First-principles data

Task: estimate the DFT (r2SCAN) result for cubic ZrCuAgZn intermetallic [F-43m, no. 216].
Answer: zirconium 4d occupation number per atom 3.7, barycentre of the filled part of the Zr 4d band referenced to the Fermi energy -2.02 eV, copper 3d occupation number per atom 9.7, barycentre of the filled part of the Cu 3d band referenced to the Fermi energy -3.04 eV, silver 4d occupation number per atom 9.8 and barycentre of the filled part of the Ag 4d band referenced to the Fermi energy -5.11 eV

Q: What does DFT (r2SCAN) give for UAsSe [P4/nmm]?
A: The uranium 6d occupation number per atom is 2.3, the uranium 5f occupation number per atom is 3.0, the barycentre of the filled part of the U 5f band referenced to the Fermi energy is -0.57 eV, the arsenic 4s occupation number per atom is 1.6, the barycentre of the filled part of the As 4s band referenced to the Fermi energy is -10.77 eV and the arsenic 4p occupation number per atom is 3.3.

Task: estimate the r²SCAN+rVV10 result for monoclinic Y6SiAs2Te3 [C2/m, no. 12].
Answer: yttrium 4d occupation number per atom 2.0, silicon 3p occupation number per atom 3.3, barycentre of the filled part of the Si 3p band referenced to the Fermi energy -1.92 eV, arsenic 4s occupation number per atom 1.5, barycentre of the filled part of the As 4s band referenced to the Fermi energy -11.31 eV and arsenic 4p occupation number per atom 4.0

Q: What does r²SCAN+rVV10 give for trigonal YH2Br [P-3m1, no. 164]?
A: The yttrium 4d occupation number per atom is 1.9, the yttrium 4d band centre (filled states only, valence band top at zero) is -3.80 eV, the hydrogen 1s occupation number per atom is 1.2, the hydrogen 1s band centre (filled states only, valence band top at zero) is -3.96 eV, the bromine 4p occupation number per atom is 5.3 and the bromine 4p band centre (filled states only, valence band top at zero) is -3.53 eV.

Q: What does DFT (r2SCAN) give for orthorhombic calcium copper gallium silicide CaCu2GaSi [Imm2, no. 44]?
A: The silicon 3p occupation number per atom is 3.4 and the barycentre of the filled part of the Si 3p band referenced to the Fermi energy is -3.10 eV.

Q: What does DFT (r2SCAN) give for monoclinic rubidium silver fluoride RbAg2F4 [C2/c, no. 15]?
A: The rubidium 4p occupation number per atom is 6.0, the rubidium 4p band centre (filled states only, valence band top at zero) is -8.99 eV, the silver 4d occupation number per atom is 9.6, the silver 4d band centre (filled states only, valence band top at zero) is -2.49 eV, the fluorine 2p occupation number per atom is 5.7 and the fluorine 2p band centre (filled states only, valence band top at zero) is -3.71 eV.

Q: What does r²SCAN+rVV10 give for C11H13BrO3 [C2]?
A: The bromine 4p occupation number per atom is 5.0 and the bromine 4p band centre (filled states only, valence band top at zero) is -2.05 eV.

Task: estimate the DFT (r2SCAN) result for tetragonal HfPt9Ga2 intermetallic [P4/mmm, no. 123].
Answer: hafnium 5d occupation number per atom 2.9, barycentre of the filled part of the Hf 5d band referenced to the Fermi energy -3.89 eV, platinum 5d occupation number per atom 8.9, barycentre of the filled part of the Pt 5d band referenced to the Fermi energy -3.52 eV, gallium 4s occupation number per atom 1.3 and barycentre of the filled part of the Ga 4s band referenced to the Fermi energy -6.87 eV